compound; symmetry; functional; result
Cd2 Hg1 Te4 Zn1; Amm2; Stillinger-Weber (force field); "Hill-averaged shear modulus GH 18.91 GPa; Young's modulus (Voigt–Reuss–Hill average) 49.81 GPa; VRH Poisson's ratio 0.317; longitudinal sound speed in the polycrystalline material 3.320 km/s; vt (polycrystal) 1.718 km/s; θD from elastic constants 179.5 K"
Al1 Ga2 In1 Sb4; Cm; GGA-PBEsol; "Hill-averaged shear modulus GH 27.45 GPa; Young's modulus (Voigt–Reuss–Hill average) 69.53 GPa; VRH Poisson's ratio 0.267; calculated Vickers hardness (empirical relation) 4.145 GPa; longitudinal sound speed in the polycrystalline material 4.036 km/s"
Co2 La1 Si2 Zr1; P-3m1; MACE-MPA-0 (machine-learned potential); "Hill-averaged shear modulus GH 59.30 GPa; Young's modulus (Voigt–Reuss–Hill average) 152.1 GPa; elastic stiffness coefficient c11 226.4 GPa; elastic stiffness coefficient c12 95.87 GPa; elastic stiffness coefficient c13 55.12 GPa; elastic stiffness coefficient c33 192.7 GPa"
Mo2 V1 Zr2; R-3m; PET-MAD-S 1.6 (machine-learned potential); "Hill-averaged shear modulus GH 33.63 GPa; Young's modulus (Voigt–Reuss–Hill average) 93.20 GPa; elastic stiffness coefficient c11 177.9 GPa; elastic stiffness coefficient c12 115.8 GPa; elastic stiffness coefficient c13 110.1 GPa; elastic stiffness coefficient c33 193.5 GPa"
Al1 Li1 O4 Zn2; I-42m; rigid-ion Morse (force field); "Hill-averaged shear modulus GH 38.99 GPa; Young's modulus (Voigt–Reuss–Hill average) 107.1 GPa; elastic stiffness coefficient c11 158.8 GPa; elastic stiffness coefficient c12 125.8 GPa; elastic stiffness coefficient c13 132.9 GPa; elastic stiffness coefficient c33 169.8 GPa"
Cu1 Li1 S1; F-43m; PET-OMat-S (machine-learned potential); "Hill-averaged shear modulus GH 37.89 GPa; Young's modulus (Voigt–Reuss–Hill average) 97.21 GPa; elastic stiffness coefficient c11 114.8 GPa; elastic stiffness coefficient c12 54.48 GPa; elastic stiffness coefficient c44 44.13 GPa; VRH Poisson's ratio 0.283"
Au1 Cl2 Rb3; Immm; PET-OMAD-S (machine-learned potential); "Hill-averaged shear modulus GH 7.15 GPa; Young's modulus (Voigt–Reuss–Hill average) 18.15 GPa; VRH Poisson's ratio 0.269; longitudinal sound speed in the polycrystalline material 2.399 km/s; vt (polycrystal) 1.349 km/s; θD from elastic constants 134.2 K"
Al2 As1 In2 Sb3; R3m; PET-MAD-S 1.6 (machine-learned potential); "Hill-averaged shear modulus GH 23.71 GPa; Young's modulus (Voigt–Reuss–Hill average) 61.26 GPa; elastic stiffness coefficient c11 85.68 GPa; elastic stiffness coefficient c12 33.36 GPa; elastic stiffness coefficient c13 27.52 GPa; elastic stiffness coefficient c33 93.88 GPa"
Cd1 Hg1 Se3 Zn1; Cm; GGA-PBEsol; "Hill-averaged shear modulus GH 17.57 GPa; Young's modulus (Voigt–Reuss–Hill average) 47.59 GPa; ω_max(Γ) of the simulation cell 215.7 cm⁻¹; enthalpy of mixing ΔH_mix from the P3m1 end members Hg2ZnSe3 and Cd2ZnSe3 1.867 meV atom⁻¹; VRH Poisson's ratio 0.354; longitudinal sound speed in the polycrystalline material 3.472 km/s"
ordered Ta1.5Nb0.5Cr; P4/mmm; SevenNet-0 (machine-learned potential); "Hill-averaged shear modulus GH 18.65 GPa; Young's modulus (Voigt–Reuss–Hill average) 54.34 GPa; elastic stiffness coefficient c11 300.0 GPa; elastic stiffness coefficient c12 183.0 GPa; elastic stiffness coefficient c13 190.5 GPa; elastic stiffness coefficient c33 206.5 GPa"
Ga2 S1 Te3 Tl2; P3m1; r2SCAN+D3(BJ); "Hill-averaged shear modulus GH 13.96 GPa; Young's modulus (Voigt–Reuss–Hill average) 35.19 GPa; elastic stiffness coefficient c11 62.96 GPa; elastic stiffness coefficient c12 18.45 GPa; elastic stiffness coefficient c13 10.16 GPa; elastic stiffness coefficient c33 31.84 GPa"
TiTaNb2; F-43m; PET-OMAD-S (machine-learned potential); "Hill-averaged shear modulus GH 21.11 GPa; Young's modulus (Voigt–Reuss–Hill average) 60.32 GPa; elastic stiffness coefficient c11 171.9 GPa; elastic stiffness coefficient c12 126.1 GPa; elastic stiffness coefficient c44 19.99 GPa; VRH Poisson's ratio 0.429"
Co1 La1 Sr1; Cmcm; MACE-MPA-0 (machine-learned potential); "Hill-averaged shear modulus GH 5.33 GPa; Young's modulus (Voigt–Reuss–Hill average) 13.82 GPa; VRH Poisson's ratio 0.295; longitudinal sound speed in the polycrystalline material 1.971 km/s; vt (polycrystal) 1.062 km/s; θD from elastic constants 109.6 K"
Br1 Cl3 Li3 Na1; Pm-3m; GGA-PBEsol; "Hill-averaged shear modulus GH 19.45 GPa; Young's modulus (Voigt–Reuss–Hill average) 48.16 GPa; elastic stiffness coefficient c11 58.90 GPa; elastic stiffness coefficient c12 16.47 GPa; elastic stiffness coefficient c44 18.36 GPa; ω_max(Γ) of the simulation cell 259.5 cm⁻¹"
Au3 Rb1 Si1; R3m; optB88-vdW; "Hill-averaged shear modulus GH 20.32 GPa; Young's modulus (Voigt–Reuss–Hill average) 55.41 GPa; elastic stiffness coefficient c11 116.6 GPa; elastic stiffness coefficient c12 65.92 GPa; elastic stiffness coefficient c13 48.89 GPa; elastic stiffness coefficient c33 74.28 GPa"
Ba1 Ga1 Mg2 Zn1; I4mm; PET-MAD-S 1.6 (machine-learned potential); "Hill-averaged shear modulus GH 14.34 GPa; Young's modulus (Voigt–Reuss–Hill average) 37.58 GPa; elastic stiffness coefficient c11 50.07 GPa; elastic stiffness coefficient c12 19.91 GPa; elastic stiffness coefficient c13 30.04 GPa; elastic stiffness coefficient c33 37.84 GPa"
CdHg4S5; Imm2; PET-OMat-S (machine-learned potential); "Hill-averaged shear modulus GH 17.28 GPa; Young's modulus (Voigt–Reuss–Hill average) 46.38 GPa; VRH Poisson's ratio 0.342; longitudinal sound speed in the polycrystalline material 3.290 km/s; vt (polycrystal) 1.611 km/s; θD from elastic constants 179.9 K"
Be2 Ge1 P4 Sn1; I-4; PET-OMat-S+D3(BJ) (machine-learned potential); "Hill-averaged shear modulus GH 56.25 GPa; Young's modulus (Voigt–Reuss–Hill average) 137.5 GPa; elastic stiffness coefficient c11 135.6 GPa; elastic stiffness coefficient c12 55.81 GPa; elastic stiffness coefficient c13 55.90 GPa; elastic stiffness coefficient c33 136.7 GPa"
Ag1 Al3 As2 Se2; P-4m2; SevenNet-l3i5 (machine-learned potential); "Hill-averaged shear modulus GH 15.09 GPa; Young's modulus (Voigt–Reuss–Hill average) 41.53 GPa; elastic stiffness coefficient c11 92.16 GPa; elastic stiffness coefficient c12 30.19 GPa; elastic stiffness coefficient c13 45.75 GPa; elastic stiffness coefficient c33 74.89 GPa"
Ni1 Se1 Y1; Amm2; SevenNet-0 (machine-learned potential); "Hill-averaged shear modulus GH 31.62 GPa; Young's modulus (Voigt–Reuss–Hill average) 87.71 GPa; ω_max(Γ) of the simulation cell 302.3 cm⁻¹; VRH Poisson's ratio 0.387; longitudinal sound speed in the polycrystalline material 4.980 km/s; vt (polycrystal) 2.140 km/s"
Al3 In1 Se3 Te1; Cm; PET-OMat-S+D3(BJ) (machine-learned potential); "Hill-averaged shear modulus GH 13.43 GPa; Young's modulus (Voigt–Reuss–Hill average) 33.93 GPa; ω_max(Γ) of the simulation cell 421.8 cm⁻¹; VRH Poisson's ratio 0.264"
BaSrNi4; Immm; GGA-PBEsol; "Hill-averaged shear modulus GH 32.53 GPa; Young's modulus (Voigt–Reuss–Hill average) 84.37 GPa; VRH Poisson's ratio 0.297; longitudinal sound speed in the polycrystalline material 4.208 km/s; vt (polycrystal) 2.262 km/s; θD from elastic constants 277.0 K"
K3 Na4 Rb1 S4; I4mm; MACE-MPA-0 (machine-learned potential); "Hill-averaged shear modulus GH 13.84 GPa; Young's modulus (Voigt–Reuss–Hill average) 35.00 GPa; ω_max(Γ) of the simulation cell 226.4 cm⁻¹; enthalpy of mixing ΔH_mix from the P4/nmm end members KNaS and RbNaS 2.738 meV atom⁻¹; VRH Poisson's ratio 0.265; longitudinal sound speed in the polycrystalline material 4.470 km/s"
In2S2Se; Imm2; PET-OMAD-S (machine-learned potential); "Hill-averaged shear modulus GH 9.71 GPa; Young's modulus (Voigt–Reuss–Hill average) 25.50 GPa; VRH Poisson's ratio 0.313; longitudinal sound speed in the polycrystalline material 2.772 km/s; vt (polycrystal) 1.446 km/s; θD from elastic constants 161.2 K"